LaPd4Al3 (No. 166) by PET-OMat-S (machine-learned potential) => formation energy -0.87 eV/atom
La4GeZrO10 (No. 38) by rSCAN (remark: doubtful: it includes the strain energy of another functional's geometry) => formation energy -3.32 eV/atom
Ni5Al4Ge (No. 123) by LDA => DOS within ~0.2 eV of E_F 0.382 states/eV per atom
Ag3SbTe4 (No. 12) by r2SCAN => cell volume per atom 26.9 Å^3/atom
SrZrP2O8 (No. 164) by HSE06 => formation energy -3.01 eV/atom
BaSnS3 (No. 63) by PET-MAD-S 1.6 (machine-learned potential) => lowest ω_opt(Γ) (< 0 if imaginary) 46.18 cm-1
Ta2VO6 (P42/mnm), +3% biaxial strain in the (001) plane by r2SCAN (remark: not the ground state; doubtful: two programs disagree under PBEsol) => extinction coefficient k at 589 nm 0.887, extinction coefficient k at 193 nm 1.235
Ga6NAs5 (No. 156) by PBEsol => cell volume per atom 20.8 Å^3/atom
Cu4AgSn (C2/m) by PBEsol => DOS within ~0.2 eV of E_F 0.286 states/eV per atom
Pt2Ti3Si4 (No. 156) by PBEsol => DOS within ~0.2 eV of E_F 0.851 states/eV per atom
Ag2SnSTe2 (No. 156) by r2SCAN => DOS within ~0.2 eV of E_F 0.596 states/eV per atom
V3B2 (No. 127), (001)-plane biaxial strain: +1.6% by vdW-DF3-opt2 => DOS within ~0.2 eV of E_F 0.397 states/eV per atom, strain-induced change in total energy 8.505 meV/atom, direction-averaged in-plane stress σ_ip (positive for tension) 8.479 GPa
BeMnSe2 (I-42d) by PBEsol => lowest photon energy hν with α ≥ 10 μm⁻¹ 1.946 eV, optical reflectivity at a wavelength of 589 nm 36.07 %, real refractive index (589 nm) 3.766, extinction coefficient k at 589 nm 0.920, real refractive index (193 nm) 2.658, extinction coefficient k at 193 nm 1.613
Mo3Cr5 (P4/mmm) by MACE-MPA-0 (machine-learned potential) => second-order elastic constant C44 76.89 GPa, ν_H 0.334, polycrystalline P-wave velocity 7.019 km s⁻¹, shear sound speed (polycrystalline) 3.501 km s⁻¹, Debye temperature from elastic constants 492.8 K
CsMg2Cd2As3 (Pmmm) by HSE06 => computed E_gap 1.34 eV
Zr2Co3Ni (R-3m), +1.5% biaxial strain in the (10-10) plane, other dimensions held by EAM (force field) => strain-induced change in total energy 6.764 meV/atom, direction-averaged in-plane stress σ_ip (positive for tension) 5.034 GPa
CSi4 (No. 141) by PBEsol => formation energy 0.24 eV/atom
3R-Ta2CS2, (0001)-plane biaxial strain: +3% by r2SCAN+rVV10 => DOS within ~0.2 eV of E_F 0.270 states/eV per atom
Ti2RuNiP2 (No. 122) by vdW-DF3-opt1 => electron effective mass 1.16 m_e
Ag13In3 (No. 38), uniaxial strain ε = +1% along [100] by r2SCAN => cell volume per atom 18.2 Å^3/atom
Ru5Ni2Si4 (P3m1) by PET-OMat-S (machine-learned potential) => second-order elastic constant C44 37.17 GPa, ν_H 0.391, polycrystalline P-wave velocity 5.893 km s⁻¹, shear sound speed (polycrystalline) 2.491 km s⁻¹, Debye temperature from elastic constants 354.1 K
CoNi4Cu3 (No. 65), constrained to the CoNi4Ag3 lattice by HSE06 => computed E_gap 0.00 eV
Zr3GeP (Cm), Cm order with 50% unlike pairs by r2SCAN => DOS within ~0.4 eV of E_F 0.576 states/eV per atom, energy per atom referenced to the Cmcm atomic arrangement 109.3 meV/atom
CoPt7 (No. 225), (001)-plane biaxial strain: -1% by PBEsol (remark: doubtful) => DOS within ~0.2 eV of E_F 1.437 states/eV per atom, magneto-crystalline anisotropy energy per atom (positive values indicate an easy axis) 0.027 meV/atom